crystal & symmetry & system & method & remark & result \\
\hline
PaMn2 & Fd-3m & - & DFT (r2SCAN) & - & net moment 1.3 μB/atom \\
thallium indium gallium iodide (TlInGaI3) & #11 & gap: HSE06, wavelength: 589, thickness: 500 & DFT (r2SCAN) & - & calculated Kane energy of the transition across the least direct gap 1.37 eV \\
GeSi7C8 (210) surface & #115 & - & DFT (r2SCAN) & - & surface energy 3.5 J/m2 \\
zinc tin fluoride (ZnSnF4) & #52 & (001) surface & DFT (r2SCAN) & - & surface energy 0.3 J/m2 \\
intermetallic Sc6Ag5 (100) surface & #71 & - & DFT (r2SCAN) & - & surface energy 1.2 J/m2 \\
neodymium lutetium fluoride (NdLuF6) & #150 & - & hybrid DFT (HSE06) & 4f levels left out & calculated least direct gap 10.01 eV; calculated band gap with spin-orbit coupling 9.66 eV \\
scandium cadmium oxide (Sc2Cd2O) & #227 & (111) surface & r2SCAN+rVV10 & - & surface energy 1.1 J/m2 \\
LaAlTeO6 & #188 & - & DFT (r2SCAN) & - & volume 13 Å³/atom \\
CuC2N3 & #63 & - & r2SCAN+rVV10 & - & energy of formation 0.3 eV/atom \\
PF3·2HF & #1 & - & BSE on r2SCAN & - & linear dichroism of the P K edge 1.89 Mb; depth of the P K edge's first peak under the conduction band by the Bethe-Salpeter equation 6.9 eV \\
LaPd2O3 & Pmmn & - & DFT (r2SCAN) & - & density 7.50 g/cm³; energy above competing phases 251 meV/atom; cohesive energy 5.09 eV/atom; states at Fermi level 0.30 per eV per atom \\
intermetallic YSc2Al9 & #123 & spin-orbit: if heavy & DFT (r2SCAN) & - & phonon-limited resistivity at 300 K along the best direction in r2SCAN, with any correction for spin-orbit coupling 7.33 μΩ cm; ratio of the highest to the lowest resistivity by direction in r2SCAN, with any correction for spin-orbit coupling 1.05; phonon-limited resistivity at 77 K by Ziman's formula in r2SCAN, with any correction for spin-orbit coupling 0.63 μΩ cm; rise of the phonon-limited resistivity with temperature at 300 K in r2SCAN, with any correction for spin-orbit coupling 0.402 % per K; Drude lifetime of the electrons at 300 K in r2SCAN, with any correction for spin-orbit coupling 19.9 fs; plasma energy in r2SCAN, with any correction for spin-orbit coupling 5.74 eV \\
tantalum cobalt silicide (Ta4CoSi) & #125 & - & DFT (r2SCAN) & - & shear modulus 131 GPa; Young's modulus 328 GPa \\
Mn2Fe2AsS & #63 & - & DFT (r2SCAN) & - & bulk modulus 95 GPa \\
MgAl2GeSe2 & #119 & - & r2SCAN+rVV10 & - & shear modulus 28 GPa; Young's modulus 71 GPa \\
vanadium chromium manganese silicide (V2CrMnSi) & #8 & (001) surface & DFT (r2SCAN) & - & surface energy 2.3 J/m2 \\